crystal	space group	case	theory	result
GaSiSe	P-3m1	-	r²SCAN+D4	mean atomic volume 23.2 Å³/atom
LiBa2GaP2S	I-4m2	-	DFT (r2SCAN)	shear modulus G 23 GPa; modulus of elasticity in tension 60 GPa
Si₂TeSe₃	C2	temperature: 300	r²SCAN+rVV10	lattice thermal conductivity along [001] at 300 K obtained by solving the BTE with r2SCAN force constants 6.32 W m⁻¹ K⁻¹
Ge2TeSe	R3m	wavelength: 1280, thickness: 2500, diameter: 30, bias: 5, gap: HSE06, bands: semilocal	a photodiode's simulation (drift-diffusion, with HSE06's gap and AMSET on r²SCAN's bands)	photodiode 3 dB bandwidth 7.01 GHz; QE at 1280 nm 86 %; η × f_3dB 6.02 GHz; saturation photocurrent density 3566.6 A/cm²
Ta₂Nb₆B	Cmcm	(041) facet	DFT (r2SCAN)	surface energy 2.65 J/m^2
Cu₂SbTeSe₂	Imm2	(100) facet	DFT (r2SCAN)	surface energy 0.12 J/m^2
AgGa₃	Pm3̄m	-	r²SCAN+rVV10	mean atomic volume 17.4 Å³/atom
BaGeO3	P212121	temperature: 300	DFT (r2SCAN)	maximum directional lattice thermal conductivity at 300 K from the Boltzmann transport equation with r2SCAN 2.03 W m⁻¹ K⁻¹; mean κ_lat at 300 K with no phonon–isotope scattering (r2SCAN phonon BTE) 1.50 W m⁻¹ K⁻¹; proportion of heat-carrying phonon scattering due to four-phonon interactions in an r2SCAN BTE calculation at 300 K 14.6 %; thermal-conductivity-weighted median phonon mean free path at 300 K from r2SCAN BTE calculations 16.0 nm; κ_ph,a (300 K, r2SCAN BTE) 2.03 W m⁻¹ K⁻¹; lattice contribution to the thermal conductivity along b at 300 K (Boltzmann transport, r2SCAN meta-GGA) 1.37 W m⁻¹ K⁻¹
β-LiAsSe₂	-	-	r²SCAN+rVV10 with the gap of HSE06, with independent particles	highest principal refractive index n_max (1550 nm) 3.85
Rh3IrS6	P-1	-	r²SCAN+rVV10	shear modulus G 93 GPa; modulus of elasticity in tension 237 GPa
HfTiNbTc	F4̄3m	-	DFT (PBEsol)	mass density 10.39 g/cm^3; energy relative to competing phases 178 meV/atom; density of states at the Fermi level 1.63 per eV per atom
USi3	Pm-3m	-	DFT (r2SCAN)	shear modulus G 97 GPa; modulus of elasticity in tension 230 GPa
BeSi₃B₂₁P₃	Pm	-	DFT (r2SCAN)	formation energy from the elements -0.17 eV per atom
RbMnP	P4/nmm	double counting: following, kelvin: 600	PBEsol+DMFT at 600 K	spectral weight on magnetic ions normalised to the total at the poorer edge of the DMFT energy gap, assigned 0 if there is no gap or a broad band sets it 0.00 %
Sc2Sb	P4/nmm	-	r²SCAN+rVV10	compression modulus 79 GPa
AgSc₂AsTe₂	R3̄m	-	r²SCAN+rVV10	r2SCAN full-QHA average linear CTE at 300 K 16.5 ×10⁻⁶ K⁻¹; r²SCAN fraction of the positive part of CTE(300 K) compensated by modes with γ_i < 0 0.00 %; adiabatic barocaloric coefficient dT/dp at 300 K from r2SCAN with van der Waals corrections 8 K/GPa
Li5Ir4F	R-3m	-	r²SCAN+rVV10	compression modulus 153 GPa
rhombohedral bismuth iron oxide	-	-	r²SCAN+U+rVV10, with HSE06's ε∞	maximum zone-center phonon frequency with LO-TO splitting 663 cm^-1
magnesium orthovanadate	R3̄m	-	strained cells' levels (r²SCAN, without spin-orbit coupling)	conduction-band deformation potential 0.7 eV
Y4C2Se	R-3m	-	vdW-DF3-opt2	total magnetic moment per atom 0.00 μ_B/atom
Er₂GaSi	Pmc2₁	-	r²SCAN+rVV10	formation energy from the elements -0.86 eV per atom
Ta₉Ir₈AuGa₂Ge₇	I4̄m2	-	r²SCAN, from the elastic constants	polycrystalline longitudinal sound velocity 4.81 km s⁻¹; transverse elastic wave velocity v_t of the polycrystalline material 2.45 km s⁻¹; Θ_D (elastic) 311 K
Ba2MoO4	Immm	-	r²SCAN+U	formation energy from the elements -2.72 eV per atom
Zr₆ReOs₂	I4/mmm	-	revTPSS	mass density 10.88 g/cm^3; density of states at the Fermi level 0.98 per eV per atom
beta1-Cu₃Al	-	-	DFT (r2SCAN)	photon-energy span of the optically clear window above the lowest-lying plasmon mode 0.01 eV; energy width of the hyperbolic regime 0.00 eV; CIELAB chroma C*_ab 48; lightness L* 91; color coordinate a* 5; b* (yellowness/blueness) 48
TaOBr3	P42/m	-	DFT (r2SCAN)	mass density 4.45 g/cm^3; energy relative to competing phases 5 meV/atom; atomisation energy per atom 4.62 eV per atom
CmVO4	I41/a	-	r²SCAN+U	mass density 7.93 g/cm^3; energy relative to competing phases 14 meV/atom
PbPt₂O₄	P1̄	wavelength: 633, thickness: 10	r²SCAN+rVV10	b* (yellowness/blueness) 0.0; CIELAB chroma C*_ab 7; planar-surface α_s 64 %; T_vis (daylight, 10 nm thick film) 69 %; energy width of the hyperbolic regime 0.72 eV; absolute reflectance anisotropy between polarizations at 633 nm 16 points
Be₂PdO₃	P4₂/mmc	(101) facet	DFT (r2SCAN)	work function 5.54 eV
CdPt₃O₄	Pm3̄n	-	DFT (PBEsol)	shear modulus G 46 GPa; modulus of elasticity in tension 130 GPa
Sc3Al17N17	P3m1	-	r²SCAN, from the optical spectrum	free-carrier plasma energy 1.95 eV
LaThSe₂	P4/mmm	-	DFT (PBEsol)	mass density 8.40 g/cm^3; energy relative to competing phases 15 meV/atom; density of states at the Fermi level 0.66 per eV per atom